Calculated properties

Compound & Symmetry & System & Functional & Remark & Result \\
\hline
Mg2Sn & - & (111) film, about 12 Å thick, with Ca for the outermost Mg & GGA-PBE & doubtful: the gap is so narrow that the bands may be crossed or inverted & theoretical direct band gap 0.065 eV \\
GaAl5N6 & Cm & C substituting for N (site 2 of 6), 1 in 18 & DFT-LDA & doubtful: it includes the strain energy of another functional's geometry & substitution energy E$_{sub}$ 5.67 eV \\